| crystal | system | theory | remark | result |
|---|---|---|---|---|
| the Ru adatom on Ru/Si-terminated CsCl-type RuSi(110) | ideal cut | r²SCAN | this method missed its lab check on pure metals' adatoms; its lowest form is Ru on Si's site plus Si adatom; uses lower magnetic states in which it wasn't relaxed | energy barrier to migration parallel to [001] 0.91 eV; Arrhenius activation energy for diffusion (formation + migration) in direction [001], stoichiometric material at 300 °C 4.03 eV; hopping barrier along [001] measured from the deepest metastable state on the hop path 0.85 eV; migration energy Em for motion across [001] 1.31 eV; activation energy for diffusion perpendicular to [001] (formation + migration), stoichiometric crystal at 300 °C 4.44 eV; migration energy perpendicular to [001] referenced to the lowest metastable state on the path 1.26 eV |
| diffusion of the Ni self-interstitial along the Σ9 (221)[1-10] symmetric tilt grain boundary in CsCl-type NiAl | - | r²SCAN | not checked against measurements; a path might leave an antisite behind; may depend on the cell's width | [11-4] migration barrier 2.91 eV; lowest-direction migration energy relative to bulk 1.41 eV; migration barrier in the easiest direction minus the bulk's, plus the segregation energy -2.61 eV |